DFT results

Compound & Symmetry & Theory & Shear modulus of elasticity [GPa] & Elastic modulus [GPa] \\
\hline
orthorhombic TaPd₂ & Immm & DFT (PBE) & 75.4 & 202 \\
rhombohedral AgPd₂SnSe₄ & R3̄m & DFT (r2SCAN) & 23 & 63 \\
HfTi2N3Cl3 & P2/c & r²SCAN+rVV10 & 36 & 87 \\
tetragonal ScReSn₄ & I4/mcm & DFT (r2SCAN) & 67 & 164 \\
cubic EuAl₃B & Pm3̄m & DFT (r2SCAN) & 22.1 & 60 \\
hexagonal ThCuAl & P6₃mc & DFT (r2SCAN) & 47 & 119 \\
orthorhombic HfSnS₃ & Pnma & DFT (r2SCAN) & 17 & 40 \\
double perovskite barium nickel tungstate & - & r²SCAN+U & 76.8 & 196 \\
trigonal Tl₂PbF₆ & P3̄m1 & r²SCAN+rVV10 & 14 & 38 \\
monoclinic Lu₂ZnMnO₆ & P2₁/c & DFT (r2SCAN) & 85 & 223 \\
tetragonal TiAu₄ZnGa₂ & P4/mmm & DFT (r2SCAN) & 19 & 55 \\
Eu3Cu2Zn2P4 & P-3m1 & DFT (r2SCAN) & 52 & 126 \\